mBJ predicts that Sn2TeSe3 (space group P-3m1) has a computed Eg^dir − Eg (mBJ) of 0.08 eV. HSE06 gives Cs₂ILaO₆ (space group Fm-3m) a computed Eg^dir of 4.14 eV, a ρ of 6.35 g/cc and an E_compound − E_competing phases of 45 meV per atom. LDA gives BaIn₂PdPt (space group I4mm) a net spin moment of 0.00 μB/atom. r2SCAN gives FLaO₅Ti₂ (space group Pnma) (remark: with a line 95% as strong at 187 cm⁻¹) a Raman shift of the strongest line from 120 to 400 cm⁻¹ of 251 cm⁻¹. HSE06 predicts that KNaO₃Ti (space group I4mm) has a computed band gap of 3.59 eV. an independent-particle absorption spectrum (r2SCAN, shifted to HSE06's gap) gives zircon lutetium orthovanadate a spread of the absorption onset energy E_onset between polarisations of 0.05 eV, an α(589 nm) of 0.00 per μm, a Δn at 589 nm of 0.175 and a computed absorption onset relative to the band gap of 0.27 eV. HSE06+D3 gives PdSBr2 (space group P-1) a computed Eg^dir of 2.49 eV, a ρ of 5.06 g/cc and an E_compound − E_competing phases of 6 meV per atom. r2SCAN predicts that Zr4CN3 (space group R-3m) has a solar absorptance αs (flat surface) of 25 %, a plasmonic figure of merit −ε′/ε″ at 800 nm of 6.29, a R at 800 nm of 94 %, a light transmittance τv of a layer of thickness 10 nm under daylight illumination of 77 %, a 800 nm reflectivity contrast between light polarizations of 3 points and a middle principal plasma frequency normalised by the highest of 1. r2SCAN gives Heusler MnPd₂Sn a ρ of 9.84 g/cc, an E_compound − E_competing phases of -5 meV per atom, a cohesive energy of the solid of 4.20 eV per atom and a D(EF) of 0.38 per eV per atom. r2SCAN gives Au₄Hf (space group I4/m) a ρ of 18.08 g/cc, an E_compound − E_competing phases of 11 meV per atom, a cohesive energy of the solid of 4.42 eV per atom and a D(EF) of 0.25 per eV per atom. r2SCAN with independent particles and HSE06's gap, at 589 nm gives KMoO₆Sb (space group Ima2) a refractive-index anisotropy Δn at 589 nm (when below the direct energy gap) of 0.048 and a refractive index n at 589 nm (below the direct band gap) of 2.01. HSE06 predicts that BaO₁₂Pb₃Ti₄ (space group I4mm) has a computed band gap of 3.20 eV.